DFT results

Task: estimate the r2SCAN result for MnNi6Cu [P4/mmm].
Answer: density of states within about 0.2 eV of the Fermi level 0.764 states/eV per atom, spin polarisation near the Fermi level -58.90 %, shear modulus (Hill average) 92.84 GPa, Young's modulus (Hill average) 240.5 GPa, elastic constant C11 263.4 GPa and elastic constant C12 164.3 GPa

Task: estimate the r2SCAN result for Ag6Au2In [Immm].
Answer: density of states within about 0.2 eV of the Fermi level 0.253 states/eV per atom

Q: What does BLYP give for B2 CoGa (ε_[001] = +2.4%, uniaxial)?
A: The density of states within about 0.2 eV of the Fermi level is 0.672 states/eV per atom, the mean Fermi velocity is 2.704 10⁵ m/s, the energy relative to the unstrained cell is -0.175 meV/atom and the uniaxial stress, positive in tension is 0.215 GPa.

Task: estimate the r2SCAN result for Mg6CdAl [P4/mmm].
Answer: density of states within about 0.2 eV of the Fermi level 0.361 states/eV per atom

Task: estimate the TPSS result for Zr3TaSn2 [P-3m1].
Answer: density of states within about 0.2 eV of the Fermi level 0.643 states/eV per atom

Q: What does PBEsol give for PtCo4Ni3 [Pmm2]?
A: The density of states within about 0.2 eV of the Fermi level is 1.120 states/eV per atom, the spin polarisation near the Fermi level is -70.22 %, the shear modulus (Hill average) is 114.3 GPa, the Young's modulus (Hill average) is 295.7 GPa, the largest spin moment on one atom is 1.769 μB and the Poisson's ratio (Hill average) is 0.294.

Task: estimate the r2SCAN result for Rh6Pt [C2/m] (+1.6% strain along [010], no Poisson relaxation).
Answer: density of states within about 0.2 eV of the Fermi level 1.387 states/eV per atom, energy relative to the unstrained cell 4.760 meV/atom and uniaxial stress, positive in tension 6.589 GPa

Q: What does rMS-RPBEl give for Hf2Ga2C [R-3m]?
A: The density of states within about 0.2 eV of the Fermi level is 0.424 states/eV per atom.